Simulation summary

GGA-PBEsol run on In in Fm-3m, Cd substituting for In, 1 in 27 finished: energy of substitution = 0.15 eV
PBE0 run on monoclinic HgZn4S3Se2 in Cm, No. 8 finished: calculated widest DOS gap near the Fermi level E_F = 1.952 eV, calculated electronic gap between occupied and empty levels = 1.952 eV
PW91 run on rhombohedral LiFe6SiGe3 in R3m, No. 160 finished: mean density of states in a window of roughly ±0.4 eV centred on E_F = 0.773 states/eV per atom, spin polarization P close to the Fermi level = -54.26 %, largest local spin magnetic moment μ_spin = 1.559 μB
revPBE+D3(BJ) run on alpha-quartz SiO2 in P3221, (0001) surface, 9.1 Å film finished: ionization energy = 8.24 eV; vs experiment: SiO2 (amorphous): ionisation energy 9.4 eV
GGA-PBE run on 2H-tungsten disulfide finished: calculated widest DOS gap near the Fermi level E_F = 0.998 eV, calculated electronic gap between occupied and empty levels = 0.998 eV; vs experiment: band gap 1.35 eV (layer-type)
PET-OMAD-S (machine-learned potential) run on tetragonal Ba2Te3(110) slab in I4_1md, No. 109, 7.0 Å film finished: surface energy γ = 0.38 J m-2
GGA-PBEsol run on Hf2Mo2C3 in R3m, Nb substituting for Mo (3-fold site), 1 in 8 finished: a-axis lattice constant = 3.128 Å, c-axis lattice parameter = 30.54 Å, avg. dopant–NN distance (3 neighbors) = 2.163 Å, per-atom volume change ΔV/V_0 = 0.772 %
GGA-PBEsol run on ScIn3AlGaN6 in Cm finished: hole eff. mass (directional harmonic avg.) = 0.435 m_e, mixing enthalpy with respect to Cm ScIn3Al2N6 and Cm ScIn3Ga2N6 = -0.080 meV atom⁻¹
PBE+D3(BJ) run on rhombohedral BiSbSe2Te in R3m, No. 160, two-dimensional structure, 1 layer finished: ionization energy = 5.57 eV
PBE0@PBE run on orthorhombic CaCdF4(100) slab in Pmmn, No. 59, 5.8 Å film finished: calculated band gap = 6.50 eV
MACE-MPA-0 (machine-learned potential) run on orthorhombic hafnium silicate (HfSiO4) in Cmmm, No. 65, neutral silicon vacancy, 24-atom cell, from the pure elements finished: formation energy E_f = 11.93 eV
HSE06@PBE run on orthorhombic Li9Bi2Sb in Immm, No. 71 finished: calculated minimum direct band gap = 1.055 eV